DFT results

Task: estimate the r2SCAN ΔSCF on r2SCAN+rVV10 geometries result for a C atom (in C4H12NSi; bonded to 3 H and C; one of 3 alike) of reacted SiH2(NHtBu)2 (split into C4H12NSi (on Hf and O) and C4H10N (on Hf)) on clean monoclinic HfO2(-111) surface (coverage 0.76 per nm²) (remark: its lab check passed, but had no case like this; other products may be lower).
Answer: core-level C 1s binding energy (from the vacuum level of the adsorbate-free surface, calibrated to one measured line) 290.44 eV

Task: estimate the HSE06 ΔSCF on r2SCAN+rVV10 geometries result for a C atom (bonded to 3 H and C; one of 6 alike) of gaseous tris(diethylamido)gallium (Ga(NEt2)3) (isolated molecule) (remark: its lab check passed, but lacked some of these elements).
Answer: core-level C 1s binding energy (from the vacuum level, calibrated to one measured line) 290.09 eV and core-level C 1s binding-energy shift (relative to C bonded to 4 H in gaseous CH4) -0.75 eV

Task: estimate the r2SCAN ΔSCF on r2SCAN+rVV10 geometries result for a C atom (bonded to F and 2 C, and to Si of the surface; one of 2 alike) of intact adsorbed hexafluorobutadiene on bare Si(100), with buckled dimers (p(2×2)) (coverage 0.85 per nm²) (remark: its lab check passed, but had no case like this).
Answer: core-level C 1s binding energy (from the vacuum level of the adsorbate-free surface, calibrated to one measured line) 291.14 eV

Task: estimate the r2SCAN ΔSCF on r2SCAN+rVV10 geometries result for a C atom (bonded to 3 H and C; one of 2 alike) of intact adsorbed acetone on clean TiN(100) (coverage 0.86 per nm²) (remark: its lab check passed, but had no case like this; the hole is probably overscreened in this small cell).
Answer: core-level C 1s binding energy (from the Fermi level, calibrated to one measured line) 284.93 eV

Task: estimate the HSE06 ΔSCF on r2SCAN+rVV10 geometries result for a C atom (bonded to 3 H and N) of gaseous N-methylmethanimine (MeNCH2) (isolated molecule).
Answer: core-level C 1s binding energy (from the vacuum level, calibrated to one measured line) 291.61 eV and core-level C 1s binding-energy shift (relative to C bonded to 4 H in gaseous CH4) 0.77 eV

Task: estimate the PBEsol ΔSCF on r2SCAN+rVV10 geometries result for a C atom (in C6H18N3Ti; bonded to 3 H and N; C-N 1.46 Å; one of 5 alike) of the adsorbed product of the step Ti(NMe2)4 → Ti(NMe2)3* + NMe2* on clean Ru(0001) (coverage 0.99 per nm²) (remark: its lab check passed, but had no case like this; the product may have lower forms).
Answer: core-level C 1s binding energy (from the Fermi level, calibrated to one measured line) 285.31 eV

Q: What does HSE06 ΔSCF on r2SCAN+rVV10 geometries give for a C atom (in C3H9O3Si; bonded to 3 H and O; one of 3 alike) of the adsorbed product of the step O-H* + SiPh(OMe)3 → O-Si(OMe)3* + C6H6 on amorphous SiO2 with 4.1 OH per nm² (coverage 0.69 per nm²) (remark: its lab check passed, but had no case like this; one small patch, and a learned potential made the glass; the surface is metastable, as it has a lower form; the product may have lower forms)?
A: The core-level C 1s binding energy (from the vacuum level of the adsorbate-free surface, calibrated to one measured line) is 292.26 eV.

Task: estimate the RPBE ΔSCF on r2SCAN+rVV10 geometries result for a C atom (in C4H10Al; bonded to 3 H and C; 3.3 Å above the adsorbate-free surface's top heavy atom) of reacted AlEt3 (split into C4H10Al (on Mo) and C2H5 (on Mo)) on clean Mo(110) (coverage 0.89 per nm²) (remark: its lab check passed, but had no case like this; other products may be lower).
Answer: core-level C 1s binding energy (from the Fermi level, calibrated to one measured line) 284.60 eV